Calculated properties

| Formula | Symmetry | Method | Volume [Å³/atom] |
|---|---|---|---|
| Cs8In6Si7O26 | Cm | r2SCANh | 17 |
| Al2Si | Cmcm | r2SCAN | 17 |